Computed values

| Formula | Space group | Theory | DOS at EF [per eV per atom] |
|---|---|---|---|
| Ga3 Ti2 Zr3 | P63/mcm, no. 193 | r²SCAN | 0.62 |
| Pt6 Rh1 Zn1 | P4/mmm, no. 123 | r²SCAN | 1.12 |
| Ni1 V1 Zr1 | Amm2, no. 38 | r²SCAN | 0.99 |
| Cu1 F12 Rb2 Zn3 | P21/m, no. 11 | r²SCAN | 0.26 |
| As3 Sb4 | R-3m, no. 166 | r2SCAN+rVV10 | 0.11 |
| Co1 Hf1 In1 Ru1 | F-43m, no. 216 | r²SCAN | 0.14 |
| Ca5 Zn4 | C2/m, no. 12 | r²SCAN | 0.77 |
| Y2Fe7 | R-3m | r²SCAN | 0.65 |
| C1 N1 P2 V4 | P-3m1, no. 164 | r²SCAN | 0.56 |
| Bi1 Pd4 Pt4 | I4/mmm, no. 139 | r²SCAN | 0.95 |
| Co1 N1 Sr1 | P42/mmc, no. 131 | r²SCAN | 0.057 |
| Ca1 Zn3 | Cmcm, no. 63 | r²SCAN | 0.47 |
| Ca1 Ge2 La1 Pt1 | C2/m, no. 12 | r²SCAN | 0.43 |
| tetragonal erbium disilicide | - | r²SCAN | 0.37 |
| Ag1 Ga1 La2 | Fm-3m, no. 225 | r²SCAN | 0.80 |
| YSc2Ni | Pnma | r²SCAN | 0.67 |
| Y4Fe2Ga5 | P2/m | r²SCAN | 0.57 |
| Ru3Rh13 | Amm2 | r²SCAN | 1.14 |
| Ga1 Ru1 Zn2 | P21/m, no. 11 | r²SCAN | 0.26 |
| Ba1 In2 La3 | Pm, no. 6 | r²SCAN | 0.58 |
| Au5InGa | P4/mmm | r²SCAN | 0.30 |
| Ga1 La4 Rh1 | C2/c, no. 15 | r²SCAN | 0.78 |
| Ag1 Mg1 Pt1 Y1 | F-43m, no. 216 | r²SCAN | 0.60 |
| GdFeSb3 | Pbcm | r²SCAN | 0.37 |
| As3 La8 Se5 | R-3m, no. 166 | r2SCAN+rVV10 | 0.36 |
| Ge4 La2 Ta3 | P21/c, no. 14 | r²SCAN | 0.55 |
| Hf1 Sn1 Ti2 | Cmcm, no. 63 | r²SCAN | 0.36 |
| Cr1 Zn3 | Cmcm, no. 63 | r²SCAN | 0.36 |
| Ir2 Pt1 Sc4 Zn1 | R-3m, no. 166 | r²SCAN | 0.39 |
| MnRh2Zn | P4/mmm | r²SCAN | 0.64 |
| Hf3Zn4Al2 | C2/m | r²SCAN | 0.37 |
| Al2 Sc9 Zr1 | P4/mmm, no. 123 | r²SCAN | 0.94 |